First-principles data

1. SrZnOTe (P63mc), carriers: holes: a thermal average over PBEsol's bands (fitted to HSE06's, with spin-orbit coupling) HSE06 hole conductivity mass m*_cond 0.321 m0